Task: estimate the DFT-r2SCAN result for BeO (P42/mnm).
Answer: rms displacement at 298 K (Be, c) 0.062 Å, rms displacement at 298 K (Be, perpendicular to c) 0.066 Å, rms displacement at 298 K (O, c) 0.055 Å and rms displacement at 298 K (O, perpendicular to c) 0.059 Å

Q: What does DFT-r2SCAN give for Ti3Ni4Sb4 (I-42m)?
A: The rms displacement at 298 K (Ti, c) is 0.067 Å, the rms displacement at 298 K (Ti, perpendicular to c) is 0.066 Å, the rms displacement at 298 K (Ni, c) is 0.070 Å, the rms displacement at 298 K (Ni, perpendicular to c) is 0.069 Å, the rms displacement at 298 K (Sb, c) is 0.068 Å and the rms displacement at 298 K (Sb, perpendicular to c) is 0.068 Å.

Task: estimate the r²SCAN+U result for CoCaP$_2$O$_7$ (P$\bar{1}$).
Answer: rms displacement at 298 K (Ca, a) 0.121 Å, rms displacement at 298 K (Ca, b) 0.085 Å, rms displacement at 298 K (Ca, c) 0.107 Å, rms displacement at 298 K (Co, a) 0.079 Å, rms displacement at 298 K (Co, b) 0.086 Å and rms displacement at 298 K (Co, c) 0.077 Å

Q: What does r²SCAN+U give for Fe$_4$O$_3$F$_5$ (Cmcm)?
A: The rms displacement at 298 K (F, a) is 0.090 Å, the rms displacement at 298 K (F, b) is 0.108 Å and the rms displacement at 298 K (F, c) is 0.089 Å.

Task: estimate the r²SCAN+U result for V$_4$Ga$_2$O$_9$ (C2/c).
Answer: rms displacement at 298 K (O, a) 0.068 Å, rms displacement at 298 K (O, b) 0.067 Å and rms displacement at 298 K (O, c) 0.073 Å

Task: estimate the r²SCAN+rVV10 result for ThPbI$_6$ (P$\bar{3}$1c).
Answer: rms displacement at 298 K (Pb, c) 0.167 Å, rms displacement at 298 K (Pb, perpendicular to c) 0.166 Å, rms displacement at 298 K (Th, c) 0.135 Å, rms displacement at 298 K (Th, perpendicular to c) 0.138 Å, rms displacement at 298 K (I, c) 0.196 Å and rms displacement at 298 K (I, perpendicular to c) 0.179 Å

Task: estimate the DFT-r2SCAN result for PtNa$_2$O$_3$ (Fddd).
Answer: rms displacement at 298 K (Na, a) 0.091 Å, rms displacement at 298 K (Na, b) 0.094 Å, rms displacement at 298 K (Na, c) 0.089 Å, rms displacement at 298 K (Pt, a) 0.056 Å, rms displacement at 298 K (Pt, b) 0.053 Å and rms displacement at 298 K (Pt, c) 0.051 Å

Q: What does r²SCAN+U give for CoMgCuF$_6$ (C2/c)?
A: The rms displacement at 298 K (Co, a) is 0.083 Å, the rms displacement at 298 K (Co, b) is 0.079 Å, the rms displacement at 298 K (Co, c) is 0.101 Å, the rms displacement at 298 K (F, a) is 0.105 Å, the rms displacement at 298 K (F, b) is 0.100 Å and the rms displacement at 298 K (F, c) is 0.104 Å.

Task: estimate the DFT-r2SCAN result for hexagonal PrO$_3$H$_3$.
Answer: rms displacement at 298 K (Pr, c) 0.072 Å, rms displacement at 298 K (Pr, perpendicular to c) 0.083 Å, rms displacement at 298 K (O, c) 0.108 Å, rms displacement at 298 K (O, perpendicular to c) 0.102 Å, rms displacement at 298 K (H, c) 0.257 Å and rms displacement at 298 K (H, perpendicular to c) 0.165 Å

Q: What does r²SCAN+rVV10 give for C2H3O7PU (P21/c)?
A: The rms displacement at 298 K (U, a) is 0.073 Å, the rms displacement at 298 K (U, b) is 0.077 Å, the rms displacement at 298 K (U, c) is 0.118 Å, the rms displacement at 298 K (H, a) is 0.206 Å, the rms displacement at 298 K (H, b) is 0.186 Å and the rms displacement at 298 K (H, c) is 0.176 Å.

Q: What does r²SCAN+U+rVV10 give for V$_3$As$_2$O$_9$ (P4bm)?
A: The rms displacement at 298 K (V, c) is 0.094 Å, the rms displacement at 298 K (V, perpendicular to c) is 0.063 Å, the rms displacement at 298 K (As, c) is 0.082 Å, the rms displacement at 298 K (As, perpendicular to c) is 0.078 Å, the rms displacement at 298 K (O, c) is 0.107 Å and the rms displacement at 298 K (O, perpendicular to c) is 0.090 Å.

Q: What does r²SCAN+U give for K2CrH2F8 (P21/c)?
A: The rms displacement at 298 K (K, a) is 0.150 Å, the rms displacement at 298 K (K, b) is 0.137 Å, the rms displacement at 298 K (K, c) is 0.156 Å, the rms displacement at 298 K (Cr, a) is 0.111 Å, the rms displacement at 298 K (Cr, b) is 0.113 Å and the rms displacement at 298 K (Cr, c) is 0.131 Å.

Task: estimate the DFT-r2SCAN result for BaGaTeO6 (P-31c).
Answer: rms displacement at 298 K (Ba, c) 0.086 Å, rms displacement at 298 K (Ba, perpendicular to c) 0.112 Å, rms displacement at 298 K (Ga, c) 0.099 Å, rms displacement at 298 K (Ga, perpendicular to c) 0.084 Å, rms displacement at 298 K (Te, c) 0.092 Å and rms displacement at 298 K (Te, perpendicular to c) 0.078 Å

Task: estimate the DFT-r2SCAN result for antiferroelectric NaCN (Pmmn).
Answer: rms displacement at 298 K (Na, a) 0.143 Å, rms displacement at 298 K (Na, b) 0.158 Å, rms displacement at 298 K (Na, c) 0.143 Å, rms displacement at 298 K (C, a) 0.214 Å, rms displacement at 298 K (C, b) 0.153 Å and rms displacement at 298 K (C, c) 0.129 Å

Q: What does r²SCAN+U give for MnTaWO6 (P42nm)?
A: The rms displacement at 298 K (Mn, c) is 0.072 Å, the rms displacement at 298 K (Mn, perpendicular to c) is 0.081 Å, the rms displacement at 298 K (Ta, c) is 0.064 Å, the rms displacement at 298 K (Ta, perpendicular to c) is 0.063 Å, the rms displacement at 298 K (W, c) is 0.055 Å and the rms displacement at 298 K (W, perpendicular to c) is 0.059 Å.

Q: What does DFT-r2SCAN give for Hf$_3$Ca$_2$O$_8$ (C2/m)?
A: The rms displacement at 298 K (O, a) is 0.080 Å, the rms displacement at 298 K (O, b) is 0.078 Å and the rms displacement at 298 K (O, c) is 0.080 Å.

Q: What does r²SCAN+U give for Na$_2$Ni$_3$P$_2$O$_{10}$H$_2$ (C2/m)?
A: The rms displacement at 298 K (Na, a) is 0.130 Å, the rms displacement at 298 K (Na, b) is 0.219 Å, the rms displacement at 298 K (Na, c) is 0.125 Å, the rms displacement at 298 K (Ni, a) is 0.083 Å, the rms displacement at 298 K (Ni, b) is 0.069 Å and the rms displacement at 298 K (Ni, c) is 0.071 Å.

Q: What does r²SCAN+U give for ZrCrO$_4$ (P2/c)?
A: The rms displacement at 298 K (Cr, a) is 0.052 Å, the rms displacement at 298 K (Cr, b) is 0.054 Å, the rms displacement at 298 K (Cr, c) is 0.064 Å, the rms displacement at 298 K (Zr, a) is 0.062 Å, the rms displacement at 298 K (Zr, b) is 0.056 Å and the rms displacement at 298 K (Zr, c) is 0.058 Å.

Task: estimate the r²SCAN+rVV10 result for AuCsSe$_3$ (C2/c).
Answer: rms displacement at 298 K (Cs, a) 0.198 Å, rms displacement at 298 K (Cs, b) 0.174 Å, rms displacement at 298 K (Cs, c) 0.182 Å, rms displacement at 298 K (Au, a) 0.142 Å, rms displacement at 298 K (Au, b) 0.164 Å and rms displacement at 298 K (Au, c) 0.160 Å

Q: What does DFT-r2SCAN give for LaSO$_4$Cl (P2$_1$/c)?
A: The rms displacement at 298 K (La, a) is 0.082 Å, the rms displacement at 298 K (La, b) is 0.083 Å, the rms displacement at 298 K (La, c) is 0.105 Å, the rms displacement at 298 K (S, a) is 0.077 Å, the rms displacement at 298 K (S, b) is 0.083 Å and the rms displacement at 298 K (S, c) is 0.092 Å.

Q: What does DFT-r2SCAN give for AlZn$_2$CuSe$_4$ (I$\bar{4}$2m)?
A: The rms displacement at 298 K (Cu, c) is 0.127 Å, the rms displacement at 298 K (Cu, perpendicular to c) is 0.128 Å, the rms displacement at 298 K (Zn, c) is 0.111 Å, the rms displacement at 298 K (Zn, perpendicular to c) is 0.111 Å, the rms displacement at 298 K (Al, c) is 0.093 Å and the rms displacement at 298 K (Al, perpendicular to c) is 0.097 Å.

Task: estimate the DFT-r2SCAN result for Li2O (P42/mnm).
Answer: rms displacement at 298 K (Li, c) 0.096 Å, rms displacement at 298 K (Li, perpendicular to c) 0.118 Å, rms displacement at 298 K (O, c) 0.072 Å and rms displacement at 298 K (O, perpendicular to c) 0.098 Å

Q: What does DFT-r2SCAN give for ordered Sr$_{0.5}$Ca$_{0.5}$TiN$_2$ (P4mm)?
A: The rms displacement at 298 K (N, c) is 0.093 Å and the rms displacement at 298 K (N, perpendicular to c) is 0.087 Å.

Task: estimate the DFT-r2SCAN result for KMoO$_6$As (Pnma).
Answer: rms displacement at 298 K (K, a) 0.152 Å, rms displacement at 298 K (K, b) 0.129 Å, rms displacement at 298 K (K, c) 0.172 Å, rms displacement at 298 K (Mo, a) 0.078 Å, rms displacement at 298 K (Mo, b) 0.072 Å and rms displacement at 298 K (Mo, c) 0.084 Å